* In3Pd3Pt3Sc2Zr (space group Imm2): LAK (remark: doubtful: it includes the strain energy of another functional's geometry) energy of mixing from ScPtPdIn and ZrPtPdIn in the F-43m structure -0.455 meV/atom